Computed values

We ran r2SCAN on ZnAs2O4 (space group P42/mbc) and found that its effective mass of electrons is 1.07 m₀.
We ran r2SCAN on Bi2MgO4 (space group P42/mbc) and found that its effective mass of electrons is 1.31 m₀.
When Mg3NiO4 (space group Pm-3m) is calculated with r2SCAN+U+rVV10, without spin-orbit coupling, over all directions, the effective mass of electrons is 1.60 m₀.
We ran HSE06 with spin-orbit coupling where it matters, over all directions on Al2Ge2O7 (space group C2/c) (carriers: electrons) and found that its effective mass of electrons is 0.41 m₀.
When Ba2MgSi2O7 (space group P-421m) is calculated with HSE06 with spin-orbit coupling where it matters, over all directions, the effective mass of electrons is 0.48 m₀.
When KBiTiO4 (space group P21/c) is calculated with r2SCAN+rVV10, the effective mass of electrons is 1.08 m₀.
We ran r2SCAN+rVV10, without spin-orbit coupling, over all directions on Mg7O6(OH)F (space group P-3m1) and found that its effective mass of electrons is 0.71 m₀.
When Tl4ZrO4 (space group P-1) is calculated with r2SCAN, without spin-orbit coupling, over all directions, the effective mass of electrons is 1.00 m₀.
We ran r2SCAN, over all directions on AsSe2 (space group C2) and found that its effective mass of electrons is 0.30 m₀.
When MgTi2O2(AsO4)2 (space group P21/c) is calculated with r2SCAN+rVV10, without spin-orbit coupling, over all directions, the effective mass of electrons is 8.46 m₀.
We ran HSE06 with spin-orbit coupling where it matters, over all directions on MgSiN2 (space group Pmc21) and found that its effective mass of electrons is 0.39 m₀.
When InBrCl2 (space group Fddd) is calculated with r2SCAN+rVV10, the effective mass of electrons is 0.48 m₀.
We ran HSE06 with spin-orbit coupling where it matters, over all directions on CdGa2O4 (space group R-3m) and found that its effective mass of electrons is 0.26 m₀.
We ran r2SCAN+rVV10, without spin-orbit coupling, over all directions on Hf2TiSnO8 (space group P2) and found that its effective mass of electrons is 4.33 m₀.
We ran HSE06 with spin-orbit coupling where it matters, over all directions on B1 MgSe (carriers: both) and found that its effective mass of electrons is 0.29 m₀.
When Mg2HgCdS4 (space group I-42m) is calculated with r2SCAN, without spin-orbit coupling, over all directions, the effective mass of electrons is 0.23 m₀.
We ran r2SCAN+rVV10, without spin-orbit coupling, over all directions on CsGaSe2 (space group C2/m) and found that its effective mass of electrons is 0.66 m₀.
We ran r2SCAN, without spin-orbit coupling, over all directions on wurtsalt ZnZrN2 (space group P3m1) and found that its effective mass of electrons is 1.39 m₀.
When SrSi4O9 (space group P-6c2) is calculated with HSE06 with spin-orbit coupling where it matters, over all directions, the effective mass of electrons is 0.54 m₀.
We ran HSE06 with spin-orbit coupling where it matters, over all directions on CaGa4O7 (space group C2/c) and found that its effective mass of electrons is 0.38 m₀.
We ran r2SCAN, without spin-orbit coupling, over all directions on Al4Ge3O12 (space group P21212) and found that its effective mass of electrons is 0.41 m₀.
We ran r2SCAN+rVV10 on Mg11CdZn12O24 (space group P-3m1) and found that its effective mass of electrons is 0.30 m₀.
We ran r2SCAN on Be6Ga8AlSi6B3N24 (space group P1) and found that its effective mass of electrons is 0.45 m₀.
We ran r2SCAN+rVV10 on SbO(AsO4) (space group C2/c) and found that its effective mass of electrons is 0.44 m₀.